Task: estimate the scalar-relativistic r²SCAN result for the Tc–Os pair (neutral atoms, isolated) (lowest state found, repulsive part of V(R), classical collision of moving Tc with stationary Os, lab-frame projectile energy) (remark: not checked against measurements).
Answer: S_n(E = 151 eV) 322 eV Å², S_n(E = 454 eV) 665 eV Å², S_n(E = 1515 eV) 1330 eV Å² and S_n(E = 4544 eV) 2250 eV Å²

Task: estimate the scalar-relativistic r²SCAN result for the Mo–Pd pair (neutral atoms, isolated) (lowest state found, repulsive part of V(R), classical collision of moving Pd with stationary Mo, lab-frame projectile energy) (remark: not checked against measurements).
Answer: S_n(E = 211 eV) 484 eV Å², S_n(E = 633 eV) 960 eV Å², S_n(E = 2109 eV) 1880 eV Å² and S_n(E = 6327 eV) 3060 eV Å²

Q: What does scalar-relativistic r²SCAN give for the Rh–Hf pair (neutral atoms, isolated) (lowest state found, repulsive part of V(R), classical collision of moving Rh with stationary Hf, lab-frame projectile energy) (remark: not checked against measurements)?
A: The S_n(E = 158 eV) is 340 eV Å², the S_n(E = 473 eV) is 697 eV Å², the S_n(E = 1577 eV) is 1400 eV Å² and the S_n(E = 4730 eV) is 2380 eV Å².

Task: estimate the scalar-relativistic r²SCAN result for the Mo–I pair (neutral atoms, isolated) (lowest state found, repulsive part of V(R), classical collision of moving I with stationary Mo, lab-frame projectile energy) (remark: not checked against measurements).
Answer: S_n(E = 232 eV) 648 eV Å², S_n(E = 697 eV) 1220 eV Å², S_n(E = 2323 eV) 2200 eV Å² and S_n(E = 6968 eV) 3570 eV Å²